Compound; Space group; Case; Functional; Remark; Result
LiAg3Pb4Te4F4; I-42m; -; DFT-HSE06; -; energy of mixing from AgPbTeF and LiPbTeF in the P4/nmm structure -2.799 meV/atom
SrCa4Ag2; P21/m; (001) surface, 8.2 Å film; DFT-PBEsol; doubtful; density of states within about 0.2 eV of the Fermi level 0.713 states/eV per atom
BaAg2GaGe; -; thin film exposing the (100) face, thickness ≈ 9 Å, indices referred to the ordered cell; DFT-HSE06; -; density of states within about 0.2 eV of the Fermi level 0.471 states/eV per atom
Mg2SiO4; Fd-3m; In substituting for Mg, 1 in 16; DFT-PBEsol; -; substitution energy 5.74 eV
Cd6STe5; P3m1; Bi-for-Te substitution (site 1 of 5), 1 in every 15 substituted; DFT-r2SCAN; doubtful: the moment doesn't fit the electron count, so bands are partly filled on this k-mesh; "net spin moment of the cell 0.556 μB; largest spin moment on one atom 0.145 μB"
Nb8Ru; I4/mmm; (1 0 1) surface plane, t_film = 6.1 Å; DFT-r2SCAN; -; surface energy 2.70 J/m2
KLaFe2O6; P4/mmm; -; DFT-r2SCAN; -; "lattice constant a 3.844 Å; lattice constant c 7.649 Å"
MnFe6PtNi8; I4mm; -; DFT-PBEsol; -; "density of states within about 0.4 eV of the Fermi level 0.991 states/eV per atom; spin polarisation near the Fermi level -16.48 %; largest spin moment on one atom 2.932 μB"
LaIn2ScO6; P1; -; DFT-PBEsol; -; energy of mixing from In3ScO6 and La3ScO6 in the R-3 structure 39.44 meV/atom
TaRu3; C2/m; neutral Ta vacancy defect, supercell size: 32 atoms, chemical potential limit: Ta-rich; DFT-PBEsol; -; formation energy 4.56 eV
Ta2W3Mo2; C2/m; neutral Ta vacancy defect, 28 atoms/cell; DFT-r2SCAN; -; density of states within about 0.4 eV of the Fermi level 0.559 states/eV per atom
Ag8Cu; P-1; -; PET-MAD-S 1.6 (machine-learned potential); -; lowest optical phonon at the zone centre (negative if imaginary) 71.62 cm⁻¹
Rh3Si; I4/mcm; (101) surface, 10.8 Å film; r2SCAN+SOC; -; surface energy 2.08 J/m2
Ta3Nb2C5; Immm; neutral Ta vacancy defect (site 1 of 2), 50-atom simulation cell, with respect to the elemental phases; BEEF-vdW; doubtful: it includes the strain energy of another functional's geometry; formation energy 3.85 eV
WMnPd14; P4/mmm; neutral Pd vacancy defect (site 4 of 5), 32 atoms/cell; DFT-HSE06; -; "density of states within about 0.4 eV of the Fermi level 0.588 states/eV per atom; spin polarisation near the Fermi level -8.26 %; net spin moment of the cell 9.176 μB; largest spin moment on one atom 4.443 μB"
Sr2Rh4AgSb3; P-4m2; -; DFT-PBEsol; -; density of states within about 0.4 eV of the Fermi level 0.613 states/eV per atom